r²SCAN+rVV10 gives Sb$_{2}$AsS$_{2}$ (space group C2/m) a layer electron affinity of 3.47 eV, a layer thickness between outermost nuclei of 2.78 Å, a layer spacing in the crystal of 5.44 Å and a shortest contact between layers of 3.42 Å.
r²SCAN+rVV10 predicts that SrPb$_{2}$(BO$_{3}$)$_{2}$ (space group P$\bar{3}$) has a layer electron affinity of 1.01 eV, a layer thickness between outermost nuclei of 5.64 Å, a layer strain when freed of -0.3 %, a layer spacing in the crystal of 8.22 Å and a shortest contact between layers of 3.81 Å.